{"compound": "clean Ru(0001)", "system": "reaction C6H9* + H2 → BuCCH + H* at a full inhibitor layer of 1-hexyne (bound by BuCCH → C6H9* + ½ H2; 6.3 per nm²), lateral cell area 1.57 nm², under 10 Pa of gas", "method": "transition-state theory on rev-vdW-DF2//r2SCAN+rVV10", "remark": "r2SCAN+rVV10 missed its lab check on layers' densities and losses; a higher saddle may lie on the way; a lower path may exist", "Arrhenius activation energy of the reaction from the adsorbed state (250 °C) [eV]": 1.35, "log10 of the rate constant of the reaction from the adsorbed state in s⁻¹ (250 °C)": -3.3, "log10 of the reverse rate constant in s⁻¹ (250 °C)": -0.4, "log10 of the reaction probability per collision (250 °C)": -15.3}
{"compound": "bare Cu(111)", "system": "reaction RuO4 → RuO3* + O* at a full inhibitor layer of butyl(dimethylamino)dimethylsilane (bound by SiMe2(nBu)(NMe2) → SiC8H20N* + ½ H2; 1.3 per nm²), less one molecule per cell,, 1.48 nm² cell, gas at 10 Pa", "method": "transition-state theory on r2SCAN+rVV10", "remark": "not checked against measurements; with estimated vibrations", "Arrhenius activation energy of the reaction from the adsorbed state (250 °C) [eV]": 0.81, "log10 of the prefactor of the reaction from the adsorbed state in s⁻¹ (250 °C)": 13.2, "log10 of the rate constant of the reaction from the adsorbed state in s⁻¹ (250 °C)": 5.4, "log10 of the reverse rate constant in s⁻¹ (250 °C)": 8.0, "log10 of the forward rate per site in s⁻¹, ignoring the reverse reaction (250 °C)": 4.2}